First-principles data

Sr2Pt4AgGa3 (space group P-4m2); DFT (r2SCAN); mean Bader charge (Sr) 1.43 e; mean Bader charge (Pt) -1.06 e; mean Bader charge (Ag) -0.07 e; mean Bader charge (Ga) 0.48 e
magnesium iron boride (MgFeB4) (space group Cmmm, #65); DFT (r2SCAN); log moment slope with log volume 1.98; hydrostatic bulk modulus 204 GPa
calcium manganese oxide (Ca2MnO4) (space group I4/mmm, #139); r2SCAN+U shifted to the HSE06 gap; refractive index at long wavelengths 2.19; electronic permittivity 4.81; refractive index at 589 nm 2.31; birefringence at long wavelengths 0.027; birefringence at 589 nm 0.004; onset of direct absorption at 1 per μm 2.87 eV
ScRh3Zn2 (space group P-3m1); DFT (r2SCAN); reflectance (450 nm) 48 %; reflectance (550 nm) 48 %; reflectance (633 nm) 56 %; reflectance (650 nm) 56 %
RbMnPO4 (space group P2_1, #4); r2SCAN+U; bulk over shear modulus 2.30; longitudinal sound speed 4.15 km/s; transverse sound speed 2.18 km/s; mean sound speed 2.43 km/s; Debye temperature 288 K; minimum lattice thermal conductivity 0.75 W/(m K)
Ba5AgIn4 (space group P4/mmm); DFT (r2SCAN); electrons per atom (filled shells, In 5p) 2.6; band centre from the Fermi level (filled shells, In 5p) -0.99 eV
Mg-Au compound Mg5Au (space group Cmcm, #63); DFT (r2SCAN); bulk modulus 46 GPa
Tl6Br5F (space group C2/m, #12); r2SCAN+rVV10; electron mass (at 5° from [101]) 0.23 m_e; electron mass (along b) 0.30 m_e; electron mass (at 7° from [10−1]) 0.49 m_e
vanadium manganese nickel phosphide (VMn2NiP2) (space group Pmc2_1, #26); DFT (r2SCAN); resistivity times mean free path along worst axis 436 ×10⁻¹⁶ Ω m²
WMoSe2S2 (space group P-6m2, #187); r2SCAN+rVV10; field gradient Vzz (W) -18.9 ×10²¹ V/m²; field gradient's asymmetry (W) 0.00; field gradient Vzz (Mo) -5.92 ×10²¹ V/m²; field gradient's asymmetry (Mo) 0.00; quadrupole coupling size (Mo) 3.15 MHz; highest NQR line (Mo) 0.945 MHz
KIO3 (space group R3c); DFT (r2SCAN); field gradient Vzz (K) 1.12 ×10²¹ V/m²; field gradient's asymmetry (K) 0.00; quadrupole coupling size (K) 1.64 MHz; highest NQR line (K) 0.818 MHz; field gradient Vzz (I) -53.4 ×10²¹ V/m²; field gradient's asymmetry (I) 0.00
MgPdTe (space group C2); DFT (r2SCAN); mean Bader charge (Mg) 1.62 e; mean Bader charge (Pd) -0.79 e; mean Bader charge (Te) -0.83 e